DFT results

| Crystal | Space group | System | Method | Result |
|---|---|---|---|---|
| KLiCuPO4 | P32 | - | r2SCAN | ΔHf -2.05 eV atom⁻¹ |
| V7Te10 | C2/m | (20-1) surface | r2SCAN+rVV10 | E_surf 0.40 J/m^2 |